Calculations on Al at the Σ19 symmetric tilt grain boundary of bcc Mo with boundary plane (116) and tilt axis [1-10] (replacing molybdenum 0.9 Å from the grain-boundary plane, one solute atom for every 0.61 nm²) with r2SCAN (remark: this method missed its lab check) yield a segregation energy relative to a substitutional site in bulk Mo (negative = favorable segregation) of -0.50 eV.

Calculations on silicon at the coincidence-lattice interface between the (110) face of Mo and the (001) face of TiN (areal solute density 1/0.84 nm⁻², commensurate 12:10 surface cells, θ = 26.2°, ε(TiN) = -1.9%, -4.1%) with RPBE (remark: not checked against measurements; an idealized interface, with no sites tried inside the TiN) yield a minimum segregation energy over all sites, relative to a substitutional site in bulk Mo (negative if bound) of -1.43 eV.

With r2SCAN, we obtain for Ti at the Mo/SiO2 coincidence phase boundary, (110) plane of Mo against the O-terminated (0001) plane of α-quartz SiO2 (on the most loosely packed Mo site, 1.19 nm²/solute, 17:6 matched surface cells, rotated 4.7°, SiO2 strained by -0.9%/-4.3%) (remark: not checked against measurements; an idealized interface, with no sites tried inside the SiO2; the partner has distorted) a segregation energy relative to a substitutional site in bulk Mo (negative = favorable segregation) of 0.12 eV.